Calculated properties

compound & theory & remark & 0 K thermochemical limit for the reaction [eV] \\
\hline
dissociative electron ionisation of isolated Sb(CF3)Cl2 (products: SbCl2, CF3⁺, 2 e⁻) & CCSD(T)//ωB97X-D3(BJ) & not checked against measurements & 11.33 \\